Q: What does DFT-r2SCAN give for an O atom (bonded to 2 In and 1 Zn; 3.16 Å from the defect) at interstitial H (charge -1; as H on metal; nearest metals Zn at 1.7 Å, In at 1.9 Å, Ga at 2.9 Å, In at 3.1 Å and Ga at 3.5 Å) in amorphous InGaZnO4 generated with a cooling rate of 270 K/ps (remark: not checked against measurements; a learned potential made the glass; usually not the lowest form at this charge; includes a lasting rearrangement of the glass; without the cell's charged background, about 0.2 eV higher per unit of positive charge; with the core hole its sign may differ)?
A: The initial-state O 1s binding-energy shift (relative to its element's mean in the defect-free film) is -0.74 eV and the initial-state O 1s binding-energy shift (relative to the same atom without the defect) is 0.04 eV.

Q: What does DFT-r2SCAN give for an O atom (neighbours Ga at 1.89 Å (which has 4 O), In at 2.07 Å (4 O), In at 2.30 Å (6 O); 2.07 Å from the defect) at an O vacancy (charge +2; the missing O was bonded to 4 In; nearest metals In at 2.1 Å, In at 2.2 Å, In at 2.6 Å, In at 2.9 Å and In at 3.5 Å) in amorphous phase of In-Ga-Zn-O with 2:1:1 cation stoichiometry (remark: not checked against measurements; a learned potential made the glass; without the cell's charged background, about 0.2 eV higher per unit of positive charge; with the core hole its sign may differ)?
A: The initial-state O 1s binding-energy shift (relative to its element's mean in the defect-free film) is 0.52 eV and the initial-state O 1s binding-energy shift (relative to the same atom without the defect) is 0.53 eV.

Task: estimate the DFT-r2SCAN result for an O atom (bonded to 3 Ga; 3.89 Å from the defect) at an O vacancy (charge 0; the missing O was bonded to 2 Ga; nearest metals Ga at 1.3 Å, Ga at 1.6 Å, Ga at 3.0 Å, Ga at 3.5 Å and Ga at 3.7 Å) in amorphous Ga2O3 (remark: not checked against measurements; a learned potential made the glass; includes a lasting rearrangement of the glass; with the core hole its sign may differ).
Answer: initial-state O 1s binding-energy shift (relative to its element's mean in the defect-free film) 0.11 eV and initial-state O 1s binding-energy shift (relative to the same atom without the defect) 0.05 eV

Q: What does DFT-r2SCAN give for an O atom (neighbours Zn at 1.96 Å (which has 4 O), Zn at 1.98 Å (4 O), In at 2.06 Å (5 O), Zn at 2.34 Å (5 O)) in amorphous In-Zn oxide (In:Zn = 1:3) (defect-free, quenched sample 4) (remark: not checked against measurements; a learned potential made the glass)?
A: The initial-state O 1s binding-energy shift (relative to its element's mean in the defect-free film) is 0.02 eV.

Task: estimate the DFT-r2SCAN result for an O atom (bonded to 1 In and 2 Ga; 3.58 Å from the defect) at interstitial H (charge -1; as H on metal; nearest metals Ga at 1.7 Å, In at 2.0 Å, Ga at 2.7 Å, In at 3.3 Å and In at 3.3 Å) in amorphous indium-gallium oxide (1:1 In:Ga) (remark: not checked against measurements; a learned potential made the glass; usually not the lowest form at this charge; without the cell's charged background, about 0.2 eV higher per unit of positive charge; with the core hole its sign may differ).
Answer: initial-state O 1s binding-energy shift (relative to its element's mean in the defect-free film) -0.42 eV and initial-state O 1s binding-energy shift (relative to the same atom without the defect) -0.37 eV

Task: estimate the DFT-r2SCAN result for an O atom (bonded to 2 In and 1 Ga; 3.77 Å from the defect) at an O vacancy (charge +2; the missing O was bonded to 1 In and 2 Ga; nearest metals Ga at 1.7 Å, Ga at 1.9 Å, In at 2.2 Å, In at 3.2 Å and Ga at 3.5 Å) in amorphous indium-gallium oxide (1:2 In:Ga) (remark: not checked against measurements; a learned potential made the glass; without the cell's charged background, about 0.2 eV higher per unit of positive charge; with the core hole its sign may differ).
Answer: initial-state O 1s binding-energy shift (relative to its element's mean in the defect-free film) -0.82 eV and initial-state O 1s binding-energy shift (relative to the same atom without the defect) 0.00 eV

Q: What does DFT-r2SCAN give for an O atom (neighbours Ga at 1.88 Å (which has 5 O), Ga at 1.88 Å (4 O), Ga at 1.97 Å (5 O)) in amorphous Ga-Zn oxide (Ga:Zn = 5:1) (defect-free, quenched sample 1) (remark: not checked against measurements; a learned potential made the glass)?
A: The initial-state O 1s binding-energy shift (relative to its element's mean in the defect-free film) is 0.33 eV.

Q: What does DFT-r2SCAN give for an O atom (bonded to 3 Ga; 2.86 Å from the defect) at an O vacancy (charge +2; the missing O was bonded to 3 Ga; nearest metals Ga at 2.5 Å, Ga at 2.7 Å, Ga at 3.3 Å, Zn at 3.3 Å and Zn at 3.4 Å) in amorphous In-Ga-Zn oxide (In:Ga:Zn = 1:2:1) (remark: not checked against measurements; a learned potential made the glass; includes a lasting rearrangement of the glass; without the cell's charged background, about 0.2 eV higher per unit of positive charge; with the core hole its sign may differ)?
A: The initial-state O 1s binding-energy shift (relative to its element's mean in the defect-free film) is 0.22 eV and the initial-state O 1s binding-energy shift (relative to the same atom without the defect) is -0.05 eV.